Calculated properties

With DFT-HSE06, we obtain for a S-for-As substitution (site 3 of 4) in Al4As3Sb (Cm, monoclinic) (1 in every 12 substituted) a calculated largest energy gap near the Fermi level of 1.187 eV and a calculated highest occupied to lowest unoccupied eigenvalue gap of 0.000 eV.